Cu2O(100) with 5.6 bridging OH per nm² (a model of copper's native oxide), reaction [C2H3O2]* + Ru(tmm)(CO)3 → [C2H3O2]Ru(tmm)(CO)2* + CO (Ru(tmm)(CO)3 = tricarbonyl(trimethylenemethane)ruthenium) at a full inhibitor layer of acetic acid (bound by AcOH + OH* → C2H3O2* + H2O; 5.6 per nm²), 1.43 nm² cell | HSE06-D3(BJ)//r²SCAN+rVV10 (remark: not checked against measurements; the separated products may be too high) | E(separated products) − E(separated reactants) 0.99 eV
clean Mo(110), reaction GaMe3 → C3H8Ga* + H* (by C-H scission; GaMe3 = trimethylgallium) at a full inhibitor layer of butanethiol (bound by BuSH → C4H9S* + ½ H2; 5.9 per nm²), less one molecule per cell,, cell footprint 1.54 nm² | rev-vdW-DF2//r²SCAN+rVV10 (remark: not checked against measurements; other bonds change too) | reaction energy to the adsorbed products, relative to the separated reactants -0.68 eV
amorphous Si3N4 with 4.3 NH2 and 4.3 NH per nm², carrying the product of Mo(cht)(CO)3 → Mo(cht)(CO)2* + CO, reaction Mo(cht)(CO)2* + H2 → MoH(CO)2(cht·H)*, 1.16 nm² cell | r²SCAN+rVV10 (remark: not checked against measurements; its edge-sharing tetrahedra may be unusually reactive; one patch of a glass that a learned potential made; the slab has a lower form) | reaction energy to the adsorbed products, relative to the separated reactants 0.37 eV
loss of one H atom from adsorbed CH3CH2CH2C to the Ir(111) surface, leaving CH2CH2CH2C* and H* | optB88-vdW//rev-vdW-DF2 (remark: not checked against measurements) | ΔrE for separately adsorbed species 0.00 eV